First-principles data

At the PET-OMAD-S (machine-learned potential) level, the (001) CoWP surface (Pnma, #62) (slab thickness = 13.4 Å) shows a surface energy of 2.61 J/m2.